Simulation summary

Crystal & Space group & Functional & Result \\
\hline
Zr$_{5}$ZnSi$_{3}$ & P6$_{3}$/mcm & r²SCAN & EFG tensor eigenvalue V$_{zz}$ for Zn -2.49 ×10²¹ V/m²; η$_{Q}$(Zn) 0.00; size of the Zn NMR quadrupolar coupling C$_{Q}$ 7.36 MHz; highest-frequency Zn NQR line 2.21 MHz; EFG tensor eigenvalue V$_{zz}$ for Si 1.91 ×10²¹ V/m²; η$_{Q}$(Si) 0.99 \\
C$_{7}$H$_{5}$NSSe & P2$_{1}$/c & r²SCAN+rVV10 & EFG tensor eigenvalue V$_{zz}$ for N -5.37 ×10²¹ V/m²; η$_{Q}$(N) 0.50; size of the N NMR quadrupolar coupling C$_{Q}$ 2.65 MHz; highest-frequency N NQR line 2.32 MHz; EFG tensor eigenvalue V$_{zz}$ for Se 51.5 ×10²¹ V/m²; η$_{Q}$(Se) 0.44 \\
Sr$_{4}$Ga$_{2}$Si$_{5}$ & P2/m & r²SCAN & EFG tensor eigenvalue V$_{zz}$ for Ga 5.80 ×10²¹ V/m²; η$_{Q}$(Ga) 0.58; size of the Ga NMR quadrupolar coupling C$_{Q}$ 24.0 MHz; highest-frequency Ga NQR line 12.7 MHz \\
V5Cr4Co & P4/mmm & r²SCAN & EFG tensor eigenvalue V$_{zz}$ for Co -1.90 ×10²¹ V/m²; η$_{Q}$(Co) 0.00; size of the Co NMR quadrupolar coupling C$_{Q}$ 19.3 MHz; highest-frequency Co NQR line 4.13 MHz \\
CoIrSn$_{4}$ & P4/mmm & r²SCAN & EFG tensor eigenvalue V$_{zz}$ for Co -0.87 ×10²¹ V/m²; η$_{Q}$(Co) 0.00; size of the Co NMR quadrupolar coupling C$_{Q}$ 8.83 MHz; highest-frequency Co NQR line 1.89 MHz; EFG tensor eigenvalue V$_{zz}$ for Sn 2.79 ×10²¹ V/m²; η$_{Q}$(Sn) 0.63 \\
Sn$_{5}$O(PO$_{4}$)$_{6}$ & R$\bar{3}$ & r²SCAN & EFG tensor eigenvalue V$_{zz}$ for P 2.33 ×10²¹ V/m²; η$_{Q}$(P) 0.71 \\
orthorhombic UFe2B6 & No. 71 & r²SCAN & EFG tensor eigenvalue V$_{zz}$ for Fe -5.53 ×10²¹ V/m²; η$_{Q}$(Fe) 0.56 \\
HoMoC$_{2}$ & Pnma & r²SCAN & EFG tensor eigenvalue V$_{zz}$ for Mo 7.11 ×10²¹ V/m²; η$_{Q}$(Mo) 0.74; size of the Mo NMR quadrupolar coupling C$_{Q}$ 3.78 MHz; highest-frequency Mo NQR line 1.05 MHz \\